DFT results

Crystal; Space group; Case; Method; Remark; Result; lab value
TaNiB(102) surface; Pmmn, #59; spin-unpolarized; r2SCAN; -; work function 4.62 eV; -
HfInPo; P4/nmm, #129; -; r2SCAN+rVV10; -; calculated band gap 0.00 eV; -
Al4Ge3; P-4, #81; -; r2SCAN; -; formation energy 0.03 eV/atom; -
ordered ZnTe0.5Se0.5; P-4m2, #115; -; r2SCAN+rVV10; -; "density 5.54 g/cm³; energy above competing phases 25 meV/atom; cohesive energy 2.78 eV/atom"; -
Li4NbO5; P-1; -; HSE06; the magnetic order is undecided; net magnetic moment 0.10 μB/atom; -
Ba4ZnScOsMoO12; P4/mmm, #123; -; r2SCAN+U+rVV10; -; formation energy -2.74 eV/atom; -
MgNiFeSnSe4; Pmmn; -; r2SCAN+rVV10; -; "density 5.49 g/cm³; energy above competing phases 66 meV/atom; cohesive energy 3.85 eV/atom; states at Fermi level 0.55 per eV per atom"; -
manganese(II) oxide; Pca21, #29; -; HSE06; -; formation energy -1.90 eV/atom; MnO (manganosite, Fm-3m): formation enthalpy -385.22 kJ/mol, or -1.9963 eV/atom (298 K, calorimetry)
Cr3Ta7O19; Pm, #6; -; r2SCAN; -; "density 8.28 g/cm³; energy above competing phases 114 meV/atom; cohesive energy 6.85 eV/atom"; -
La3MoO6; R-3, #148; -; r2SCAN; -; net magnetic moment 0.00 μB/atom; -
Th2HfO6; P-3m1; -; HSE06; -; calculated band gap 5.36 eV; -
cubic cobalt(II) oxide; Fm-3m, #225; -; HSE06; -; "largest atomic moment 2.61 μB; magnetisation 0.00 T; lead of parallel spins over the best other order -67 meV per magnetic atom"; ordered moment 3.8 μB (for Co, bulk)
Fe3RhAl4; I4/mmm; double counting: fixed, bands: r2scan, kelvin: 600; r2SCAN+DMFT at 600 K with a fixed double counting; -; magnetic ions' share of the states at the poorer edge of the gap by DMFT, taken as 0 if there is no gap or a wide band sets it 0.00 %; -
Ba3SrCa4Si4; Pm, #6; -; r2SCAN; -; bulk modulus 34 GPa; -
CaZn3Fe8O16; I-42d; -; r2SCAN+U; -; volume 11.1 Å³/atom; -
Y2IrSe5; P21/m, #11; -; r2SCAN+rVV10; -; net magnetic moment 0.00 μB/atom; -
KBa2BiFe4O10(10-10) surface; P63mc, #186; -; r2SCAN; -; ionization energy 4.64 eV; -
TiNb2O7; C2/c; no spin; r2SCAN+rVV10; -; calculated least direct gap 2.75 eV; -
ZnInHfN3; P21, #4; -; r2SCAN; -; formation energy -0.76 eV/atom; -
GeRuO3; P-3m1, #164; -; r2SCAN; the magnetic order is undecided; net magnetic moment 0.13 μB/atom; -
molybdenum oxydibromide; Immm, #71; -; constrained RPA (on r2SCAN's bands without spin); -; "Hund's coupling J in the frontier d bands by constrained RPA 0.25 eV; ratio of the cost of moving an electron between two ions to its orbitals' spread by hopping 0.96; ratio U/W of the frontier d bands by constrained RPA 0.44; repulsion U in the frontier d bands by constrained RPA 2.8 eV"; -
Hf2Nb2Fe4Ge3Si4; Cmm2; -; r2SCAN; -; volume 15.9 Å³/atom; -
In2MoN2; P63/mmc, #194; -; r2SCAN; -; "density 7.52 g/cm³; cohesive energy 4.23 eV/atom; states at Fermi level 0.242 per eV per atom"; -
Pd5Te3; C2, #5; -; r2SCAN+rVV10; -; "density 9.28 g/cm³; energy above competing phases 18 meV/atom; cohesive energy 4.07 eV/atom; states at Fermi level 0.35 per eV per atom"; -
Ga6Se; Pmna, #53; -; r2SCAN; -; calculated band gap 0.85 eV; -
CaAuSb; P63/mmc, #194; -; r2SCAN+rVV10; -; net magnetic moment 0.00 μB/atom; -
SrHfSnS5; C2/c, #15; -; r2SCAN; -; volume 25.7 Å³/atom; -
MgTi5Cr6Ge6; Amm2, #38; -; r2SCAN; -; volume 15.4 Å³/atom; -
Mg2SiO4; P-421m; -; r2SCAN; -; calculated band gap 4.90 eV; Mg2SiO4 (forsterite, Pnma): optical gap 7.5 eV (single crystal, onset of absorption, possibly excitonic, band gap may be higher, optical transmission)
Ni2Al6O11; P1, #1; -; r2SCAN+U; -; bulk modulus 216 GPa; -
Sc2Rh4IrAlB2; P4/mbm, #127; -; r2SCAN; -; bulk modulus 215 GPa; -
Sc2Fe3Co; P4332, #212; -; r2SCAN; -; volume 14.5 Å³/atom; -